DFT results

We ran HSE06 on r2SCAN geometries on an In atom (bonded to 6 O at 2.10 to 2.32 Å) (the higher in coupling of 2 such) in amorphous mixed oxide of indium, gallium and zinc in the atomic proportions 10:1:1 (pristine structure from quench run 2) (remark: such values missed their lab check, which had only other elements; a learned potential made the glass) and found that its ¹¹⁵In C_Q is 143 MHz.
We ran CCSD(T)//ωB97X-D3(BJ) on gaseous CClI3 (name: chlorotriiodomethane) (remark: not checked against measurements) and found that its IE_ad (rearranged cation structure) is 9.09 eV, its EA_vert is 1.29 eV, its EA_ad is 1.91 eV and its VDE of the anion is 2.55 eV.
When a Ga atom (bonded to 4 O at 1.82 to 1.86 Å) in amorphous mixed oxide of indium, gallium and zinc in the atomic proportions 1:1:4 (pristine structure from quench run 1) is calculated with HSE06 on r2SCAN geometries (remark: such values missed their lab check; a learned potential made the glass), the ⁷¹Ga QCC (C_Q) is -12.5 MHz.
We ran r2SCAN on Te substituting for Ru at the I2 intrinsic stacking fault on (0001) in Ru [P63/mmc] and found that its net atomic charge of Te from Bader analysis, site nearest the fault plane is 0.08 e, its d_min(Te–X) at the site nearest the fault plane, X = any neighboring atom is 2.743 angstrom, its Bader charge on Te in the bulk-like region far from the fault is 0.16 e, its Te nearest-neighbour distance far from the fault plane is 2.706 angstrom and its relaxation volume far from the fault is 6.2 Å³.
We ran transition-state theory on rev-vdW-DF2//r2SCAN+rVV10 (no better than guessing on published processes) on the initial uptake of bis(ethylcyclopentadienyl)ruthenium after the inhibitor butanoic acid (100 Pa; a full layer wherever it stays) on bare Ru(0001) versus methylated amorphous SiO2 (a model of SiOCH), with 2.8 Si-CH3 and 1.4 OH per nm² (precursor at 10 Pa) (remark: this method missed its lab check on sticking probabilities; first steps on ideal surfaces, not a film's selectivity; one patch of a glass that a learned potential made; the slab may have a lower form; this approach missed its lab check on selectivity; uptake on Ru(0001) is rough) and found that its log10(R_Ru(0001)/R_SiOCH) for uptake at 150 °C is -22.2.
We ran r2SCAN+rVV10 on antipolar Pbca HfO2 co-doped with 12.5% Y on the cation sublattice and 6.25% F on the anion sublattice (zero pressure, one Hf28Y4O60F4 SQS) and found that its effective coordination number of yttrium is 6.9, its average bond length l_av of Y is 2.264 angstrom, its effective coordination number of hafnium is 6.8, its average bond length l_av of Hf is 2.133 angstrom, its effective coordination number of oxygen is 3.4 and its average bond length l_av of O is 2.139 angstrom.
We ran HSE06 on r2SCAN geometries on the ISF lying in the (111) plane of GaP [F-43m] (ε_zz = −3% (z ∥ plane normal), enthalpy at the corresponding fixed σ_zz, repeat distance 52 Å) (remark: not checked against measurements; a shift away from the gap comes only from the repetition) and found that its computed bandgap narrowing is 0.002 eV, its VBM shift relative to the perfect crystal is -0.010 eV and its E_CBM − E_CBM(perfect crystal) is -0.012 eV.
When an isolated neutral Ti–In atom pair (lowest electronic state identified) is calculated with scalar-relativistic r2SCAN, the ΔE from the lowest to the next-lowest electronic configuration found at R = 2.4 Å is 0.42 eV.
We ran transition-state theory on optB88-vdW//r2SCAN+rVV10 on the reaction [C2H5O]* + MoCl5 → Cl* + [C2H5O]MoCl4 at a full inhibitor layer of ethanol (bound by EtOH + OH* → C2H5O* + H2O; 3.4 per nm²) on amorphous MoO3 slab with a surface OH density of 4.1 per nm², modeling the native oxide on molybdenum (1.46 nm² periodic slab, gas held at 10 Pa) (remark: not checked against measurements; from a constrained structure, not a true saddle; in the adsorbed product the ligand only bridges to the surface; one patch of a glass that a learned potential made; the products lie above the transition state; with estimated vibrations) and found that its log10(k_rev/s⁻¹) at 400 °C is 11.3.
When a Ga atom (bonded to 1 H at 1.83 Å and 4 N at 1.98 to 2.03 Å; bonded to the added H; 6.1 Å into the Al0.25Ga0.75N from the interface at the N face (000-1) of GaN) at interstitial H (charge -1; 5.4 Å into the Al0.25Ga0.75N from the interface at the N face (000-1) of GaN) in a stack of coherently strained Al0.25Ga0.75N on GaN(0001) is calculated with PBEsol ΔSCF on HSE06 geometries (remark: atoms' shifts narrowly missed their lab check; one small model of the interface; the alloy is an ordered stand-in), the Ga 2p CLS vs. the same atom with the defect absent is -0.69 eV, the Ga 2p chemical shift due to initial-state effects, relative to the same atom in the defect-free system is -0.66 eV and the final-state (screening) contribution to the Ga 2p binding energy shift relative to the same atom in the defect-free structure is -0.03 eV.
We ran rev-vdW-DF2 on the CHC/Mo(321) adsorption system (remark: this method missed its lab check) and found that its formation energy with CH4(g) and H2(g) as reference states is 1.12 eV.
We ran harmonic transition-state theory on optB88-vdW//rev-vdW-DF2 on the surface reaction C2H6(ads) → C2H5(ads) + H(ads) on the Mo/N-terminated (001) plane of β-Mo2N (remark: the same calculation in rev-vdW-DF2 missed its lab check on barriers) and found that its log10 of the rate constant of the forward reaction in s⁻¹ at 200 °C is 5.0, its log10 of the rate constant of the forward reaction in s⁻¹ at 300 °C is 6.2, its log10 of the rate constant of the forward reaction in s⁻¹ at 400 °C is 7.0, its log10 of the site-normalized backward rate constant in s⁻¹ at unit coverages, 300 °C is 6.0 and its log10 of the probability of reaction per surface impingement from the gas at 300 °C is -5.4.
When an O atom (neighbours Ga at 1.85 Å (which has 5 O), Ga at 1.86 Å (4 O), Zn at 2.11 Å (5 O)) in amorphous InGaZnO4 (defect-free quenched configuration #3, spectral broadening 1 eV, measured ZnO peak used as the energy calibration standard) is calculated with r2SCAN with half a core hole (remark: such values missed their lab check; a learned potential made the glass), the X-ray absorption onset E_onset at the O K edge (0.25 Mb criterion) is 532.33 eV, the absorption-weighted mean photon energy ⟨E⟩ at the O K edge from 528 to 548 eV is 538.79 eV, the X-ray absorption peak energy E_p (O K edge, 1st of 2 peaks) is 534.7 eV and the O K-edge XAS peak position (peak 2 of 2) is 537.8 eV.
We ran HSE06 on O substituting for C next to a Si vacancy in 3C-SiC [F-43m] (3C polytype, charge 0, spin 1, about C3v symmetry, nucleus: C with 4 Si at 1.88 to 1.91 Å, 2.98 Å from the atom with the most spin, mean of 6 alike) and found that its isotropic HFCC for ¹³C is 6.55 MHz, its ¹³C anisotropic hyperfine parameter b (A∥ = a + 2b) is 1.71 MHz, its integrated spin magnetization in the atom's Voronoi volume is 0.030 electrons, its atomic s spin population ρ_s (PAW sphere) is 0.002 electrons and its net p-electron spin within the atom's projector augmented-wave sphere is 0.017 electrons.
We ran r2SCAN on an N dangling bond (backed by three Ga) with added H near the interface of SiO2 on the polar faces of GaN (1.1 Å into the GaN from interface 2, the N face, (000-1), of GaN against SiO2) (remark: one site in one model; a lower structure may be missing; not checked against measurements) and found that its hydrogen binding energy (positive when bound, relative to the free atom) for a charge-conserving reaction at q = 0 is 4.94 eV, its binding energy with respect to free atomic hydrogen (positive if favorable) for a Fermi level at the GaN valence band edge is 4.94 eV, its energy gain on capture of a neutral H atom from vacuum (Fermi level at the centre of the GaN gap, positive if exothermic) is 4.84 eV and its H binding energy E_b (free-atom reference, positive if bound, E_F at the GaN CBM) is 3.66 eV.
When the gas-phase reaction MoOCl3 + SiH4 → Mo(O)HCl2 + SiH3Cl is calculated with PBE0-D3(BJ), the absolute value of the TS imaginary frequency is 284 cm^-1, the d(Si-H) of the breaking bond in the transition state is 1.723 angstrom, the d(Mo-Cl) of the breaking bond in the transition state is 2.420 angstrom, the transition-state Mo-H bond length (bond being formed) is 1.787 angstrom and the transition-state Cl-Si bond length (bond being formed) is 2.376 angstrom.
We ran ωB97M-V/SMD//B3LYP-D4 with no outer waters on aqueous [Bi(H2O2)(OH)(H2O)4]²⁺ (distorted pentagonal pyramidal, singlet, ligand bound by 1 OH, protonated at O and coordinated O; ligand, in any protonation state: peroxide) and found that its Bi IAO atomic charge is 1.84 e, its partial charge of the coordinated H2O2 group in the intrinsic atomic orbital basis is 0.02 e, its ⟨q_IAO⟩ of the H₂O ligands is 0.15 e, its net IAO charge on coordinated hydroxide is -0.47 e and its IAO charge on the most positive H is 0.437 e.
When Al4Ca [I4/mmm] (exactly stoichiometric) is calculated with PBEsol + transition-state theory with r2SCAN vibrations (remark: the same calculation in r2SCAN missed its lab check on diffusion in compounds; a lower path may exist), the local Arrhenius slope −k_B ∂ln D/∂(1/T) at 300 °C for net-transport, non-tracer D of Al within the basal plane is 0.59 eV, the base-10 logarithm of the in-plane (basal) diffusion coefficient of Al for net transport rather than tracer motion, in cm²/s, at 100 °C is -11.2, the base-10 logarithm of the in-plane (basal) diffusion coefficient of Al for net transport rather than tracer motion, in cm²/s, at 300 °C is -8.4 and the base-10 logarithm of the in-plane (basal) diffusion coefficient of Al for net transport rather than tracer motion, in cm²/s, at 400 °C is -7.6.
When the gas-phase dissociation AlCl2(NSi2H6) → AlCl2 + NSi2H6 is calculated with PBE0-D3(BJ)//ωB97X-D3(BJ) (remark: not checked against measurements), the bond dissociation energy at 0 K is 4.58 eV.
When the reaction SiH3Cl* → SiH3* + Cl* on Si-terminated TaSi2(10-12) is calculated with rev-vdW-DF2 (remark: this method missed its lab check; it probably has a faster way to split), the E_TS − E_IS, with the adsorbed reactant as initial state is 0.25 eV and the apparent activation barrier, referenced to the gas-phase reactant is -0.71 eV.
We ran ωB97M(2)//PBE0-D3(BJ) on the gas-phase reaction SiF(CH3)3 → Si(CH2)(CH3)2 + HF (remark: not checked against measurements) and found that its enthalpy change for the reaction at 298 K is 365.0 kJ mol⁻¹.
We ran binary-encounter-Bethe (BEB) theory on Hartree-Fock orbitals with an ωB97M-V threshold on gaseous PS (name: phosphorus monosulfide) (remark: not checked against measurements) and found that its Maxwellian-averaged ionization rate coefficient at an electron temperature of 2 eV is 4.4e-16 m³/s, its Maxwellian-averaged ionization rate coefficient at an electron temperature of 3 eV is 2.7e-15 m³/s, its Maxwellian-averaged ionization rate coefficient at an electron temperature of 5 eV is 1.5e-14 m³/s and its Maxwellian-averaged ionization rate coefficient at an electron temperature of 10 eV is 6.3e-14 m³/s.
We ran r2SCAN on r2SCAN+rVV10 geometries on a surface N atom (bonded to 2 H and Hf, and to Si of the adsorbate; donating an H bond to O; 0.6 Å above the adsorbate-free surface's top heavy atom) beside reacted SiMe3Cl (split into C3H9Si (on N) and Cl (on Hf)) on amine-functionalized monoclinic HfO2(001) bearing 3.8 bridging NH2 and 3.8 bridging OH groups per square nanometer (adsorbate coverage of 0.95 per nm²) (remark: the surface is metastable, as it has a lower form; other products may be lower) and found that its N Bader charge (ground state) is -1.66 e and its net Bader charge of the core-ionized nitrogen atom, core-hole charge included is -1.48 e.
When monoclinic (P21/c) HfO2 with V on 6.25% of the cation sites and N on 3.12% of the anion sites (stress-free, one quasi-random Hf30V2O62N2 cell) is calculated with HSE06 (remark: not checked against measurements), the ⟨ε_∞⟩ is 4.41.